Computed values

1. WRh3 (P63/mmc): LDA N(E) within ~0.2 eV of EF 0.711 states/eV per atom
2. NaHS (P21/m), on the lattice of NaHSe: GGA-PBEsol mean NN distance 1.821 angstrom, mean radius of the first coordination shell around the sulfur site 1.363 angstrom
3. tetragonal Al3As2P (I-4m2): r²SCAN+D3(BJ) ΔEf -0.6 eV per atom
4. cubic GaLiPtTi (P-43m): TM reflectance at 589 nm 50.69 %, n(589 nm) 4.004, imaginary refractive index (589 nm) 2.728, n(193 nm) 1.345, imaginary refractive index (193 nm) 2.297